First-principles data

crystal & symmetry & theory & remark & energy of mixing from Sc5Sb4Se and Sc5P4Se in the I4/m structure [meV/atom] \\
\hline
monoclinic Sc$_5$Sb$_2$P$_2$Se & No. 12 & MS0 & doubtful: it includes the strain energy of another functional's geometry & 48.79 \\
monoclinic Sc$_5$SbP$_3$Se & No. 8 & MS0 & doubtful: it includes the strain energy of another functional's geometry & 41.44 \\